With PBEsol on r²SCAN+rVV10 geometries, we obtain for a shorted capacitor of tetragonal (P4mm) BaTiO3 (001) between Pt(001) electrodes (17 cation planes thick, ending in BaO, fcc Pt strained to fit the film, abrupt single-domain model, with Pb in place of all the outermost cations at its top interface) (remark: not checked against measurements) an average electron barrier of the two contacts, poled up minus poled down of -0.34 eV and a [E(P↑) − E(P↓)]/A of 0.34 J/m².

With LAK on r²SCAN geometries, we obtain for a Ga atom (neighbours O at 1.84, 1.85 and 1.92 Å; H at 1.55 Å; nearest metal Ga at 2.99 Å; 1.55 Å from the defect) at an O vacancy holding one H (charge -1; as H on metal; the missing O was bonded to 1 In, 1 Ga and 1 Zn; nearest metals Ga at 1.7 Å, In at 2.2 Å, Zn at 2.4 Å, Zn at 3.1 Å and Zn at 3.2 Å) in In-Ga-Zn oxide (amorphous, 1:1:2 metal atomic ratio) (remark: such values missed their lab check; a learned potential made the glass; it may ionize in a larger cell; metals trap two of the electrons, and in HSE06 such forms are almost never as stable as charge +1; the sign means little, as η is near 1) a ⁷¹Ga C_Q of -20.3 MHz and an EFG asymmetry parameter η of 0.93.

Calculations on the band of the torsion of OH bonded to Si (one mode per cell) at the reacting site before the step Hf-O-H* + GaMe3 → Hf-O-GaMe2* + CH4 (earlier: HfCl4 binds at O-H and loses Cl as HCl, then H2O replaces the grafted group's Cl with OH, releasing HCl (three times)) on SiO₂(101) (α-cristobalite, 4.9 single silanols/nm²) (cell covering 1.6 square nanometres) with rev-vdW-DF2 (remark: not checked against measurements) yield a surface-normal component of the infrared intensity per cell of 25 km/mol.

With RPBE on r²SCAN geometries, we obtain for a platinum-for-niobium substitution in tetragonal NbAl₃ [I4/mmm, No. 139] (chemical potentials bounded by the elemental phases or spontaneous vacancy formation, competing compounds not considered) (remark: not checked against measurements) a heat of solution of bulk platinum at the Nb-rich limit of 0.31 eV and a heat of solution of bulk platinum at the Al-rich limit of -1.37 eV.